compound & space group & theory & average distance from As to its 4 nearest neighbors [angstrom] & average distance from P to its 4 nearest neighbors [angstrom] \\
\hline
CdIn2SiAsP3 & Cm & HSE06 & 2.562 & 2.490 \\